Calculated properties

Ho2Fe2O7 (Fd-3m)
functional: r²SCAN+U
distance between the nearest iron and oxygen atoms: 1.94 Å
distance between the nearest holmium and oxygen atoms: 2.16 Å

Na$_2$Cd$_2$O$_3$ (sodium cadmium oxide) (P2$_1$/c, #14)
functional: DFT (r2SCAN)
distance between the nearest cadmium and oxygen atoms: 2.18 Å
distance between the nearest sodium and oxygen atoms: 2.30 Å

Ba6AgP (P-31c)
functional: DFT (r2SCAN)
distance between the nearest barium and phosphorus atoms: 3.18 Å
distance between the nearest barium and silver atoms: 3.40 Å

Dy-Zn-Tl compound DyZnTl (P6$_3$/mmc, #194)
functional: DFT (r2SCAN)
distance between the nearest zinc and thallium atoms: 2.67 Å
distance between the nearest dysprosium and zinc atoms: 3.24 Å

Sc-V-Sn compound ScVSn (P4/nmm, #129)
functional: DFT (r2SCAN)
distance between the nearest vanadium and tin atoms: 2.81 Å
distance between the nearest scandium and tin atoms: 2.93 Å

ThAs2 (P4/nmm)
functional: DFT (r2SCAN)
nearest-neighbour spacing d(As–As): 2.90 Å
distance between the nearest thorium and arsenic atoms: 2.99 Å

Li$_8$Rh$_4$O$_{11}$ (lithium rhodium oxide) (P1, #1)
functional: DFT (r2SCAN)
distance between the nearest lithium and oxygen atoms: 1.91 Å
distance between the nearest rhodium and oxygen atoms: 1.95 Å

Zr-Ti-Ir-In compound ZrTi$_2$Ir$_2$In$_3$ (Amm2, #38)
functional: DFT (r2SCAN)
distance between the nearest titanium and iridium atoms: 2.67 Å
distance between the nearest zirconium and iridium atoms: 2.77 Å
distance between the nearest iridium and indium atoms: 2.82 Å
nearest-neighbour spacing d(In–In): 2.97 Å

C11H9N5O (P21)
functional: r²SCAN+rVV10
distance between the nearest hydrogen and nitrogen atoms: 1.05 Å
distance between the nearest carbon and hydrogen atoms: 1.08 Å
distance between the nearest carbon and oxygen atoms: 1.23 Å
distance between the nearest carbon and nitrogen atoms: 1.30 Å
nearest-neighbour spacing d(C–C): 1.39 Å

FrKPo2 (P-6m2)
functional: r²SCAN+rVV10
nearest-neighbour spacing d(Po–Po): 2.97 Å
distance between the nearest potassium and polonium atoms: 3.71 Å
distance between the nearest francium and polonium atoms: 3.95 Å

Ti$_2$BiSb (titanium bismuth antimonide) (Pbcm, #57)
functional: DFT (r2SCAN)
distance between the nearest titanium and antimony atoms: 2.78 Å
distance between the nearest titanium and bismuth atoms: 2.89 Å

In$_2$Pu$_2$Br$_7$ (indium plutonium bromide) (Cmmm, #65)
functional: r²SCAN+rVV10
distance between the nearest plutonium and bromine atoms: 2.97 Å
distance between the nearest indium and bromine atoms: 3.20 Å